Computed values

InS in bilayer form | r2SCAN+rVV10 | normal stiffness: 46.1 GPa/nm | shear stiffness: 13.6 GPa/nm | gap between the layers' outermost nuclei: 3.04 Å
DyH2(111) [Fm-3m] on an InSb(110) [F-43m] substrate | r2SCAN+rVV10 (remark: this method failed a lab check: work of separation) | work of separation: 1.19 J/m²
ZnTe(110) [F-43m] on a La2Hf2O7(110) [Fd-3m] substrate | r2SCAN+rVV10 | work of separation: 0.471 J/m² | shortest distance across: 1.92 Å | interface dipole: 1.13 eV
NbB(001) [Cmcm] on a Ca2V2O7(001) [P-1] substrate | r2SCAN+rVV10 | shortest distance across: 2.03 Å | interface dipole: -0.342 eV